DFT results

When NiMnCoS4 (space group Imma) is calculated with PBE, the net spin moment is 0.33 μB per atom.